First-principles data

Within PBEsol, tetragonal SrIrFeB2 (space group I-4m2) is found to have a volume of 15.0 Å³ per atom.